At the r²SCAN+rVV10 level, the (001) surface plane of thallium gallium sulfide Tl5GaS4 (Pmmn, no. 59) shows an electron affinity (semilocal DFT) of 3.79 eV and an E_vac − E_VBM (semilocal DFT) of 4.90 eV.
At the r²SCAN+rVV10 level, Ag2Al2TeS3 (C2, no. 5) shows an E_f of -0.75 eV per atom.
According to a learned potential, on a structure that the potential relaxed and DFT didn't, BaCaSc4Au6Ge6 (P3, no. 143) has a MLIP-relaxed volume (no DFT relaxation) of 20.05 Å3/atom, a MLFF formation energy E_form of the MLFF-optimised structure without DFT re-optimisation of -0.658 eV per atom and an energy relative to competing phases from a machine-learning potential, on a geometry optimized with the potential but not with DFT of 81 meV per atom.
According to r²SCANh, K2BaCuGaSi3 (Pmn21, no. 31) has a calculated smallest direct gap of 0.86 eV, a calculated E_gap with SO coupling of 0.83 eV, a mass density of 3.17 g/cm3 and a formation energy with respect to competing phases of 56 meV per atom.
According to r²SCAN+rVV10, the barium calcium yttrium fluoride BaCaY2F10 (I4/mmm, no. 139) has a bulk modulus B0 of 98 GPa.
At the the study of adsorption in HSE06 (starting from r²SCAN+rVV10's structures) level, the (100) surface plane of cadmium cobalt sulfide CdCoS2 (Pna21, no. 33) (slab: large) shows an E_ads of CO (HSE06) of -0.70 eV.
According to hybrid DFT (HSE06), Be3Si3B2N8 (Pc, no. 7) has a total magnetic moment per atom of 0.00 μB per atom.
According to DFT (r2SCAN), the silver rhenium oxide Ag3ReO6 (R-3, no. 148) has a volume per atom of 13.0 Å3/atom.